α-cristobalite SiO2(101) with 4.9 F per nm², then modified (added HF: 0.6 per nm²), recoil ejection of OH from the surface, kick along the outward normal to the group OH as a whole, which has 1 O-Si bond to the surface and whose O lies 0.61 Å below the highest atom, 1.63 nm² cell at 0 K, one trajectory after a recoil of 8.219 eV | r²SCAN molecular dynamics | kinetic energy of the OH along the normal (at 5.74 fs): 6.76 eV | kinetic energy of the OH along the normal (at 12.31 fs): 4.38 eV | kinetic energy of the OH along the normal (at 20.28 fs): 2.43 eV | kinetic energy of the OH along the normal (at 31.49 fs): 1.15 eV | kinetic energy of the OH along the normal (at 47.81 fs): 0.55 eV | kinetic energy of the OH along the normal (at 70.31 fs): 0.37 eV